Calculated properties

* Ti5In3 in Cmmm, on the lattice of Ti5Mg3: HSE06 hybrid DFT calculated band-gap energy 0.00 eV